According to r²SCAN+rVV10//rev-vdW-DF2, Ir(CH₂CHCH)(CO)₃ adsorbed on IrAl(110) exposing both Al and Ir atoms (remark: the same calculation in rev-vdW-DF2 missed its lab check) has a formation energy relative to Ir(s), CH₄(g), H₂O(g) and H₂(g) of 7.61 eV.
According to HISS, a Ge dangling bond (Ge_3≡Ge•) with added H near the Al₂O₃/Ge(001) interface (interface 1 (Al₂O₃ on the upper Ge(001) face), 0.3 Å into the Ge) (remark: one site in one model; shallow levels aren't counted; a lower structure may be missing) has a thermodynamically stable charge state across the entire band gap of Ge of 0.00 e.
According to HSE06 on r²SCAN geometries, an O atom (bonded to 2 In and 1 Ga; 2.82 Å from the defect) at interstitial H (charge -1; as H on metal; nearest metals Ga at 1.9 Å, In at 1.9 Å, Ga at 3.2 Å, Ga at 3.2 Å and Ga at 3.4 Å) in amorphous InGaZnO4 (remark: such values missed their lab check; a learned potential made the glass; usually not the lowest form at this charge; includes a lasting rearrangement of the glass) has a C_Q(¹⁷O) of 5.25 MHz.
At the PBEsol ΔSCF on HSE06 geometries level, an O atom (bonded to 2 Si at 1.63 to 1.68 Å with an angle of 121°; 3.3 Å from the defect's centre; 0.5 Å into the Si from the interface) at a Si dangling bond (backed by three Si, a model of the Pb1 centre) (charge 0; spin moment 1 μB; 1.1 Å into the Si from the interface) in a stack of SiO2 on Si(001) under 1.5% biaxial tension (remark: atoms' shifts narrowly missed their lab check; one small model of the interface) shows an O 1s chemical shift due to initial-state effects, relative to the same atom in the defect-free system of 0.00 eV and a final-state contribution to the O 1s core-level shift relative to the same atom without the defect of -0.02 eV.
According to r²SCAN+rVV10, a free-standing (001) film of 6 cation layers cut from β (C2/m) Ga2O3 (indexed on a 12.2 × 3.0 × 5.8 Å cell, 2×1 cell, with 4 H2O taken up on each face per 37 Å² cell) (remark: not checked against measurements; some molecules are loosely bound and turn easily; sensitive to the arrangement of H; the k-mesh can miss a band edge) has an ionisation potential averaged over the two faces of 7.31 eV, a mean of the top- and bottom-surface EAs of 4.09 eV and a calculated E_gap (counting any surface states) of 3.21 eV.
At the RPBE ΔSCF on r²SCAN+rVV10 geometries level, a surface O atom (bonded to 3 Ti, and to Zr of the adsorbate; 0.1 Å above the adsorbate-free surface's top heavy atom) beside intact adsorbed ZrCl4 on (111) surface of TiN with a full oxygen overlayer where the next nitrogen layer would lie and hydrogen on every third oxygen atom (surface coverage 1.08 nm⁻²) (remark: its lab check passed, but had no case like this; an idealized termination) shows an O 1s core-electron binding energy (CEBE) from EF on a scale anchored to one measured line of 531.18 eV.
At the r²SCAN-D4//ωB97X-D3(BJ) level, the gas-phase dissociation ZrCl(OEt) → ZrCl + OEt (remark: not checked against measurements; a ground state's spin is unsure; a structure keeps a stray imaginary mode) shows a bond dissociation energy at 0 K of 4.98 eV.
At the LC-ωPBE-D3(BJ)/SMD//B3LYP-D4 level, Si–H bond cleavage in SiH(SiH₃)₂-H (Si cluster model) by H2O in aqueous solution (no further explicit waters, etchant at 1 mol/L, direct path with no adduct) (remark: this method missed its lab check) shows a Gibbs free energy of activation ΔG‡ at 25 °C for the greatest climb from the reactants or any previously reached minimum of 184.0 kJ/mol and a common logarithm of the transition-state theory (TST) rate per bond per second in pure water at 25 °C of -19.4.
According to r²SCAN-D4/SMD//B3LYP-D4 with no outer waters, the aqueous conversion of [Ta(C4H5NO4)(OH)3] (distorted octahedral, singlet, ligand bound by 1 amine N and 2 carboxyl O) to [Ta(C4H6NO4)(OH)4] (octahedral, singlet, ligand bound by 2 carboxyl O, protonated at amine N) (balanced by liquid water; ligand, in any protonation state: L-aspartate) (remark: not checked against measurements) has a change in standard Gibbs free energy at 25 °C of 11.3 kJ/mol.
At the PBE0-D3(BJ) level, the gas-phase reaction Si(SiMe3)(OMe)3 → Si(OMe)3 + SiMe3 shows a bond dissociation enthalpy at 298 K of 328.7 kJ/mol and an entropy of reaction at 298 K and 1 bar of 178 J/(mol K).
According to r²SCAN+rVV10//rev-vdW-DF2, Ta(C₂H₄)F₄(a) → TaF₄(a) + C₂H₄(a) at the Al-terminated Al₃Ta(110) surface (remark: this method puts whole depositions too far uphill) has a ΔEr (each adsorbed species calculated separately) of 0.67 eV.
At the r²SCAN+rVV10 level, Gd-substituted wurtzite AlN (16.7% cation-site substitution) (stress-free, one Al₄₀Gd₈N₄₈ SQS, most favourable unconstrained ferroelectric reversal path identified in a cell of 48 f.u.) (remark: not checked against measurements) shows a ΔEsw (switching barrier) of 64.0 meV per formula unit.
According to optB88-vdW//r²SCAN+rVV10, the reaction Ru(tmm)(CO)3 → C7H5O3Ru* + H* (by C-H scission; Ru(tmm)(CO)3 = tricarbonyl(trimethylenemethane)ruthenium) at a full inhibitor layer of acetic acid (bound by AcOH → C2H3O2* + ½ H2; 6.8 per nm²) on bare Co(0001) (1.47 nm² cell) (remark: not checked against measurements; an unconfirmed saddle; the inhibitors move aside, over an unknown barrier) has an apparent activation energy relative to the separated reactants of 2.53 eV, an Ea from the adsorbed state of 3.11 eV and a transition-state destabilization by the inhibitor (positive if raised), inhibited minus uninhibited surface at their respective best sites of 4.50 eV.
According to B2GP-PLYP-D3(BJ)//ωB97X-D3(BJ), gaseous Al(CF3)Cl2 (name: dichloro(trifluoromethyl)aluminium) (remark: not checked against measurements) has a vertical electron affinity (VEA) of 0.12 eV, an EA_ad of 1.62 eV and a vertical detachment energy (VDE) of the anion of 2.81 eV.
At the hybrid DFT (HSE06) level, In-substituted wurtzite Al₀.₈₃Sc₀.₁₇N (8.33% cation-site substitution) (unstressed, disorder represented by a single Al₃₆Sc₈In₄N₄₈ quasirandom cell) (remark: the same calculation in r2SCAN+rVV10 missed its lab check) shows a k_t² of 11.0 %.
According to r²SCAN+rVV10, tetragonal (P42/nmc) ZrO₂ doped with 6.25 at.% Ce (cation basis) (epitaxially strained to the (111) plane of the polar phase at +1% biaxial strain, in its own lowest-energy orientation, single Zr₃₀Ce₂O₆₄ SQS) (remark: not checked against measurements) has a shortest pseudocubic lattice parameter of 5.118 Å, a median of the three pseudocubic lattice parameters of 5.123 Å and a long-axis lattice parameter of the pseudocubic cell of 5.248 Å.